bare monoclinic HfO2(001), Cl atom (bonded to Mo, and to Hf of the surface) of intact adsorbed MoO2Cl2, coverage 0.95 per nm² by r²SCAN on r²SCAN+rVV10 geometries (remark: the surface is metastable, as it has a lower form; partly dissociated, with a bond stretched by over 18%; at best metastable, as a reacted form is lower; a bond of the surface opens) → Bader charge on Cl in the ground state -0.61 e, Bader charge on core-ionised Cl, counting the hole's positive charge 0.06 e, gain in QTAIM electron population of the adsorbate due to the core hole (exaggerates the charge transfer) 0.23
(101) surface of α-cristobalite SiO2 with a single-silanol density of 4.9 nm⁻², Cl atom (in Cl2H2MoNO; bonded to Mo; accepting an H bond from O; one of 2 alike) of the adsorbed product of the step O-MoOCl3* + NH3 → O-MoOCl2(NH2)* + HCl (earlier: MoOCl4 binds at O-H and loses Cl as HCl), coverage = 0.61/nm2 by r²SCAN on r²SCAN+rVV10 geometries (remark: the product may have lower forms) → Bader charge on Cl in the ground state -0.56 e, Bader charge on core-ionised Cl, counting the hole's positive charge 0.08 e, gain in QTAIM electron population of the adsorbate due to the core hole (exaggerates the charge transfer) 0.20, spread of initial-state Cl 2p3/2 binding-energy shifts over like sites (maximum minus minimum) 0.27 eV
clean (0001) surface of cobalt, Cl atom (in Cl2MoO; bonded to Mo, and to Co of the surface) of the adsorbed product of the step MoO2Cl2 → MoOCl2* + O*, coverage = 1.19/nm2 by r²SCAN on r²SCAN+rVV10 geometries (remark: the product may have lower forms) → Bader charge on Cl in the ground state -0.52 e, Bader charge on core-ionised Cl, counting the hole's positive charge -0.02 e, gain in QTAIM electron population of the adsorbate due to the core hole (exaggerates the charge transfer) 0.74
clean (111) surface of iridium, Cl atom (in Cl3Si; bonded to Si; one of 2 alike) of reacted SiCl4 (split into Cl3Si (on Ir) and Cl (on Ir)), coverage = 0.98/nm2 by r²SCAN on r²SCAN+rVV10 geometries (remark: other products may be lower) → Bader charge on Cl in the ground state -0.74 e, Bader charge on core-ionised Cl, counting the hole's positive charge -0.04 e, gain in QTAIM electron population of the adsorbate due to the core hole (exaggerates the charge transfer) 0.72